First-principles data

crystal; space group; system; theory; result
Cd3ZnTe4; P-4m2, no. 115; -; GGA-PBEsol; volume 32.6 Å³ per atom
ScGa2AlN4; Cmmm, no. 65; -; HSE; electron effective mass 0.23 electron masses
BaHBrCl; Pm, no. 6; -0.5% (001) biaxial strain; HSE06+BSE; "binding energy of the lowest direct exciton 0.740 eV; refractive index at 589 nm with excitons 1.936"
CrIr3; Pm-3m; +1.5% biaxial strain in the (110) plane; PBEsol+DMFT; "largest lasting moment of a d shell in the paramagnet 1.177 μB; largest instantaneous moment of a d shell 2.360 μB; mass enhancement of the quasiparticles 1.871"
InAl3P2As2; Cm, no. 8; -; HSE; volume 22.9 Å³ per atom
ScHfSnN; P-6m2; -; GGA-PBEsol; "density of states within about 0.2 eV of the Fermi level 0.346 states/eV per atom; shear modulus (Hill average) 88.12 GPa; Young's modulus (Hill average) 218.3 GPa; elastic constant C11 251.1 GPa; elastic constant C12 71.45 GPa; elastic constant C13 89.16 GPa"
Ru5Al2; R-3m, no. 166; -; SevenNet-0 (machine-learned potential); volume 13.8 Å³ per atom
Pt3Te4Se2; R3, no. 146; -; r²SCAN+D3(BJ); "density of states within about 0.4 eV of the Fermi level 0.333 states/eV per atom; highest zone-centre vibration of the computed cell 186.6 cm⁻¹; energy of mixing from PtSe2 and PtTe2 in the P-3m1 structure 15.20 meV/atom"